{"formula": "TiSi", "sg": "Cmmm, No. 65", "case": "Mg_Ti, 1/16 substitution", "xc": "PBEsol", "density of states within about 0.4 eV of the Fermi level [states/eV per atom]": 0.602}
{"formula": "TaNbC2", "sg": "R-3m, No. 166", "xc": "r²SCAN+SOC", "density of states within about 0.4 eV of the Fermi level [states/eV per atom]": 0.324}
{"formula": "LaIrGe3", "sg": "I4mm, No. 107", "case": "Sb_Ge (5-fold site), 1/15 substitution", "xc": "rev-vdW-DF2", "density of states within about 0.4 eV of the Fermi level [states/eV per atom]": 0.324}
{"formula": "Hf4C3N", "sg": "Pm-3m, No. 221", "case": "P_C, 1/12 substitution", "xc": "r2SCAN", "remark": "doubtful: the k-mesh, or the interpolation on it, may be too coarse", "density of states within about 0.4 eV of the Fermi level [states/eV per atom]": 0.179}
{"formula": "TiZr5N6", "sg": "P-6m2, No. 187", "xc": "TPSS", "density of states within about 0.4 eV of the Fermi level [states/eV per atom]": 0.298}
{"formula": "AgC", "sg": "P63/mmc, No. 194", "xc": "r2SCAN", "density of states within about 0.4 eV of the Fermi level [states/eV per atom]": 0.269}
{"formula": "Li3Zn", "sg": "Fm-3m, No. 225", "case": "Sn_Zn, 1/8 substitution", "xc": "r2SCAN", "density of states within about 0.4 eV of the Fermi level [states/eV per atom]": 0.379}
{"formula": "Si4CGe3", "sg": "Amm2, No. 38", "xc": "optB88-vdW", "density of states within about 0.4 eV of the Fermi level [states/eV per atom]": 0.133}
{"formula": "Sc3NSe3", "sg": "P-62m, No. 189", "xc": "LDA", "density of states within about 0.4 eV of the Fermi level [states/eV per atom]": 0.104}
{"formula": "Al2Cu", "sg": "P-3m1", "xc": "LDA", "density of states within about 0.4 eV of the Fermi level [states/eV per atom]": 0.265}
{"formula": "NbW2MoS8", "sg": "P3m1, No. 156", "case": "Vac_S^{0} (site 7 of 8), calculated in a cell of 36 atoms", "xc": "GFN1-xTB (tight binding)", "remark": "doubtful: it relaxed to a cell whose proportions differ from the given one's by over 8%", "density of states within about 0.4 eV of the Fermi level [states/eV per atom]": 0.298}
{"formula": "HfNbAlC", "sg": "P-6m2, No. 187", "case": "Zr_Nb (site 1 of 2), with 25% zirconium", "xc": "RPBE", "density of states within about 0.4 eV of the Fermi level [states/eV per atom]": 0.343}
{"formula": "famatinite-type Cu3SbSe4", "case": "Cd_Cu (site 1 of 2), with 16.7% cadmium", "xc": "PBE", "remark": "doubtful: the average over energy may be far from the value at the Fermi level itself, and can even change the other way", "density of states within about 0.4 eV of the Fermi level [states/eV per atom]": 0.420}
{"formula": "C54-TiSi2", "case": "Ta_Ti, (010)-oriented, in-plane biaxial strain of -3%, 1 of 12 sites doped", "xc": "r2SCAN", "density of states within about 0.4 eV of the Fermi level [states/eV per atom]": 0.304}
{"formula": "PdSe2", "sg": "Pbca, No. 61", "case": "Se_i^{0}, calculated in a cell of 24 atoms", "xc": "LDA", "density of states within about 0.4 eV of the Fermi level [states/eV per atom]": 0.520}
{"formula": "WSiC2", "sg": "P63mc, No. 186", "case": "Vac_Si^{0}, calculated in a cell of 32 atoms", "xc": "LAK", "density of states within about 0.4 eV of the Fermi level [states/eV per atom]": 0.332}